LuPtAs [P6₃/mmc, hexagonal], Au at the Pt position, 1 out of 12; MS1 (remark: doubtful: it includes the strain energy of another functional's geometry); ΔE_sub: 0.68 eV
FeAl₆ [Cmcm, orthorhombic], Sn at the Fe position, 1 out of 4; PBEsol; ΔE_sub: 3.86 eV
NaPbIrH₆(110) slab [F4̄3m, cubic], slab thickness = 5.2 Å; HISS; ionisation energy: 5.60 eV
C11b Cr₂Al [I4/mmm, tetragonal], vanadium at the Cr position, 1 out of 18; SCAN+rVV10 (remark: doubtful: it includes the strain energy of another functional's geometry); ΔE_sub: -0.29 eV
PbCdSeTe [R3m, rhombohedral], As at the Te position, 1 out of 7; r2SCAN; length of lattice vector a: 4.424 Å; cell parameter along the c axis: 23.29 Å; average distance from the dopant site to its 3 nearest neighbors: 2.646 Å; lattice volume change on a per-atom basis: -1.843 %
Ba₂Pd₃In [R3̄m, rhombohedral], neutral In vacancy, 24 atoms per supercell; HSE06; DOS near EF (about ±0.4 eV): 0.384 states/eV per atom
V₄Au₂CN [P3̄m1, trigonal]; r2SCAN-L; DOS near EF (about ±0.4 eV): 0.695 states/eV per atom
Ag₁₂InAl₃ [P4/mmm, tetragonal], neutral native Al interstitial, 32 atoms per supercell; r2SCAN; DOS near EF (about ±0.4 eV): 0.281 states/eV per atom
VIr₂(001) slab [I4₁/amd, tetragonal], slab thickness = 11.5 Å; r2SCAN; E_vac − EF: 5.10 eV
FePd₅Sb [P4/mmm, tetragonal], neutral Sb vacancy, 28-atom supercell, referenced to the pure elements; TM (remark: doubtful: it includes the strain energy of another functional's geometry); defect formation enthalpy ΔHf: 3.63 eV
GaAl2PSb2 [Cm], (010) surface, 10.5 Å film; r2SCAN; specific surface energy: 0.67 J m-2
Sc3ZnGa2 [P-3m1], Sn substituting for Ga (site 2 of 3), 1 in 12; r2SCAN; length of lattice vector a: 4.736 Å; cell parameter along the c axis: 11.61 Å; average distance from the dopant site to its 8 nearest neighbors: 2.967 Å; lattice volume change on a per-atom basis: 1.254 %
USAs [P4/nmm], neutral As-on-S antisite, 24-atom cell; HSE06; cell spin magnetic moment: 17.67 μB; maximum local spin moment: 2.352 μB
V₃Co [Pm3̄n, cubic], Ge at the vanadium position, 1 out of 24; r2SCAN; length of lattice vector a: 4.617 Å; average distance from the dopant site to its 14 nearest neighbors: 2.694 Å; lattice volume change on a per-atom basis: 0.087 %
CsCl-type RuSi [Pm3̄m, cubic], Ag at the Ru position, 1 out of 16; HSE12s; DOS near EF (about ±0.4 eV): 0.197 states/eV per atom
Rb₅KMo₂Se₈ [P4̄2m, tetragonal]; PBEsol; magnetization M: 0.11 Bohr magnetons per atom
YRhBC [P4/nmm, tetragonal], Si at the C position, 1 out of 8; r2SCAN; length of lattice vector a: 3.759 Å; cell parameter along the c axis: 7.783 Å; ⟨dNN⟩ at the dopant site: 1.993 Å; lattice volume change on a per-atom basis: 3.924 %
SrCa2Zn2Ga2 [R-3m], (11-20) surface, 6.7 Å film; r2SCAN; E_vac − EF: 3.18 eV
ZrPdIn₅ [P4/mmm, tetragonal], neutral native In interstitial, 28-atom supercell, referenced to the pure elements; r2SCAN; defect formation enthalpy ΔHf: 2.17 eV
Ti₂Cu₃Al₃ [Pmmm, orthorhombic], Hg at the Al position (site 2 of 3), 1 out of 12; r2SCAN; length of lattice vector a: 3.841 Å; b-axis lattice constant: 3.934 Å; cell parameter along the c axis: 7.581 Å; average distance from the dopant site to its 12 nearest neighbors: 2.797 Å; lattice volume change on a per-atom basis: 1.488 %
Ti₄CoNi [Cmmm, orthorhombic]; HSE06 (remark: doubtful: a missing or small moment may come from starting with too little spin, or none); volume per atom: 14.2 Å³ per atom
TaTi2Fe3As3 [Amm2]; PET-OMat-S (machine-learned potential); shear modulus (VRH average): 67.01 GPa; modulus of elasticity (Hill average): 176.8 GPa; maximum zone-centre vibrational frequency of the computational cell: 305.3 cm^-1; ΔE_mix vs. P6̄2m TiFeAs and P6̄2m TaFeAs: -6.532 meV atom⁻¹; Hill-averaged Poisson ratio: 0.320; speed of sound (longitudinal, polycrystalline): 5.306 km/s
Bi3PS3 [P21/m], (010) surface, 8.1 Å film; LDA; electron affinity χ: 4.40 eV
ScNiP [Pnma], (001) surface, 7.0 Å film; WC (remark: doubtful: it includes the strain energy of another functional's geometry); specific surface energy: 2.31 J m-2
In₄AlN₅ [Cm, monoclinic]; HSE06; closest atom–atom distance: 1.894 Å
La₂Pt₄Zn₃Al [P4̄m2, tetragonal]; HSE06; DOS near EF (about ±0.4 eV): 0.465 states/eV per atom
ZnMoN₂(112̄0) slab [P6₃/mmc, hexagonal], slab thickness = 7.2 Å; HISS; calculated band-gap energy: 1.12 eV
PdF₄ [Cmce, orthorhombic]; MS1 (remark: doubtful: it includes the strain energy of another functional's geometry); formation energy from the elements: -1.16 eV/atom
AuNi₅Te₈ [I4̄m2, tetragonal], Zn at the Ni position (4-fold site), 1 out of 10; r2SCAN; length of lattice vector a: 7.730 Å; cell parameter along the c axis: 10.97 Å; average distance from the dopant site to its 4 nearest neighbors: 2.660 Å; lattice volume change on a per-atom basis: 2.393 %
BaLaAl₂Ge₂(112̄0) slab [P3̄m1, trigonal], slab thickness = 6.4 Å; HSE06 (remark: doubtful: it includes the strain energy of another functional's geometry); specific surface energy: 0.91 J m-2
CoPTe [Pca21]; r2SCAN; electron effective mass: 1.13 m_e
Ti₂CuAl(001) slab [P2₁/m, monoclinic], slab thickness = 7.5 Å; r2SCAN; DOS near EF (about ±0.2 eV): 1.589 states/eV per atom